Calculated properties

| Compound | Symmetry | Case | Method | Remark | Result |
|---|---|---|---|---|---|
| ZrCoC | P-62m | (10-10) surface, 10.3 Å thick film | HSE12s | doubtful: it includes the strain energy of another functional's geometry | surface energy 2.26 J/m2 |
| Zn<sub>7</sub>S<sub>6</sub>Te | R3m | - | r2SCAN meta-GGA | - | lattice constant a 3.885 Å; lattice constant c 66.68 Å |
| HfTi<sub>3</sub>C<sub>2</sub>N<sub>2</sub> | P4/mmm | - | DFT-LDA | - | density of states within about 0.4 eV of the Fermi level 0.315 states/eV per atom |
| NdScGe | I4/mmm | - | SevenNet-0 (machine-learned potential) | - | volume 25.0 Å³/atom |